{"formula": "the reaction Si(CH3)3(N(C(CH3)(NCH3))(CH3))* → Si(CH3)2(N(C(CH3)(NCH3))(CH3))* + CH3* on Ru(0001)", "xc": "r2SCAN+rVV10//rev-vdW-DF2", "remark": "the same calculation in rev-vdW-DF2 missed its lab check", "transition-state energy relative to the adsorbed reactant [eV]": 0.48, "transition-state energy referenced to the vapor-phase reactant [eV]": -1.97}
{"formula": "atomic Cl adsorbed on Si-terminated C54-TiSi2(111) precovered with 7.3 Cl per nm²", "case": "1.36 nm² cell", "xc": "RPBE//rev-vdW-DF2", "remark": "the same calculation in rev-vdW-DF2 missed its lab check on clean surfaces; the surface itself rearranges; an adsorbed state may be short-lived; the layer has a lower arrangement that the search missed; may include a further rebuilding of the surface", "adsorption energy ΔE_ads (exothermic negative) [eV]": -2.41, "adsorption energy relative to that on the clean surface (positive = destabilized) [eV]": 0.46}
{"formula": "a-InGaZnO4 (cooling rate 3 K/ps)", "case": "In atom (bonded to 5 O at 2.07 to 2.26 Å), defect-free, quenched sample 8", "xc": "DFT-r2SCAN", "remark": "such values missed their lab check, which had only other elements; a learned potential made the glass; the sign means little, as η is near 1", "indium-115 quadrupolar coupling C_Q [MHz]": 151, "electric field gradient asymmetry parameter": 0.94}
{"formula": "bare Co(0001)", "case": "ordered monolayer of the alcohol C4H10O (R-OH → RO* + ½ H2, R = butyl), 5.44 molecules per nm², 2 per cell", "xc": "rev-vdW-DF2", "remark": "not checked against measurements", "per-molecule reaction energy ΔE_r (from the uncoated surface and gaseous reactant, ΔE_r < 0 favorable) [eV]": -0.93, "area-normalised energy of reaction between the uncoated substrate and the vapour (negative when exothermic) [eV/nm²]": -5.1, "WF of the uncoated surface [eV]": 5.23}